Computed values

Q: What does ωB97M-V//r2SCAN+rVV10 give for ZnEt2 adsorbed on bare rutile TiO2(110) (intact molecule, surface coverage 0.87 nm^-2) (remark: not checked against measurements; depends on the slab's thickness; at best metastable, as a reacted form is lower in r2SCAN+rVV10)?
A: The Ead (negative values indicate attraction to the surface) is -1.02 eV.

Q: What does RPBE//rev-vdW-DF2 give for Hacac adsorbed on Al-terminated RuAl(100) (Hacac: acetylacetone (enol)) (remark: the same calculation in rev-vdW-DF2 missed its lab check; some starts fell apart, so it may be short-lived)?
A: The adsorption energy, with more negative values meaning stronger binding is -1.34 eV and the formation energy (gas-phase references: CH4, H2O, H2) is 4.78 eV.

Q: What does r2SCAN+rVV10 give for aniline adsorbed on Si(100)-(2×1), with one Cl on each dimer atom (intact molecule, surface coverage 0.85 nm^-2) (remark: not checked against measurements)?
A: The Ead (negative values indicate attraction to the surface) is -0.39 eV.

Task: estimate the ωB97M-V//r2SCAN+rVV10 result for SiMe3F adsorbed on hydroxylated monoclinic ZrO2(-111), with 4.5 bridging OH per nm² (intact molecule, surface coverage 0.75 nm^-2) (remark: not checked against measurements; at best metastable, as a reacted form is lower in r2SCAN+rVV10).
Answer: Ead (negative values indicate attraction to the surface) -0.89 eV

Task: estimate the r2SCAN+rVV10 result for Zr(NEtMe)4 adsorbed on Si0.5Ge0.5(100)-(2×1), with one H on each dimer atom (intact molecule, surface coverage 0.41 nm^-2) (remark: not checked against measurements; one random arrangement of the alloy).
Answer: Ead (negative values indicate attraction to the surface) -0.75 eV

Q: What does RPBE-D3//r2SCAN+rVV10 give for Hf(MeCp)2Me(OMe) adsorbed on α-cristobalite SiO2(101) with 4.9 single silanols per nm² (coverage 0.61 per nm², intact) (remark: the same calculation in r2SCAN+rVV10 missed its lab check)?
A: The Ead (negative values indicate attraction to the surface) is -1.04 eV.

Q: What does rev-vdW-DF2//r2SCAN+rVV10 give for W(NtBu)2(NMe2)2 adsorbed on amorphous Al2O3 with 7.2 OH per nm² (intact molecule, surface coverage 0.45 nm^-2) (remark: not checked against measurements; one small patch, and a learned potential made the glass; the surface is metastable, as it has a lower form; at best metastable, as a reacted form is lower in r2SCAN+rVV10)?
A: The Ead (negative values indicate attraction to the surface) is -1.22 eV.

Q: What does HSE06-D3//r2SCAN+rVV10 give for H2O adsorbed on β-Si3N4(0001) with 6.0 Cl and 6.0 NH per nm² (coverage 0.67 per nm², intact) (remark: not checked against measurements; at best metastable, as a reacted form is lower in r2SCAN+rVV10)?
A: The Ead (negative values indicate attraction to the surface) is -0.15 eV.

Q: What does ωB97M-V//r2SCAN+rVV10 give for thiophene adsorbed on fluorinated monoclinic HfO2(-111), with 18.3 F per nm² (intact molecule, surface coverage 0.76 nm^-2) (remark: not checked against measurements; the surface is metastable, as it has a lower form; a bond of the surface opens)?
A: The Ead (negative values indicate attraction to the surface) is -0.67 eV.

Q: What does RPBE-D3//r2SCAN+rVV10 give for CH4 adsorbed on fluorinated bixbyite In2O3(111), with 3.4 bridging F per nm² (coverage 0.56 per nm², intact) (remark: not checked against measurements)?
A: The Ead (negative values indicate attraction to the surface) is -0.26 eV.

Task: estimate the RPBE-D3//r2SCAN+rVV10 result for HI adsorbate on a substrate-free MoS2 monolayer (intact molecule, surface coverage 0.72 nm^-2) (remark: not checked against measurements).
Answer: Ead (negative values indicate attraction to the surface) -0.22 eV

Task: estimate the r2SCAN+rVV10//rev-vdW-DF2 result for adsorbed [Mo(acac)3] on the (110) surface of molybdenum (acac: acetylacetonate) (remark: the same calculation in rev-vdW-DF2 missed its lab check).
Answer: adsorption energy, with more negative values meaning stronger binding -7.29 eV and formation energy relative to Mo(s), CH4(g), H2O(g) and H2(g) 9.86 eV